m-ZrO₂, Mg replacing Zr neighboring Y replacing Zr (Mg_{Zr}–Y_{Zr}), charge 0, spin 1/2, about C1 symmetry, nucleus: Zr with 7 O at 2.11 to 2.28 Å, 3.12 Å from the atom with the most spin / HSE06 (remark: the isotropic part is numerically unsure by about 3 MHz; the isotropic part lacks core polarization) / isotropic ⁹¹Zr HFCC: 3.05 MHz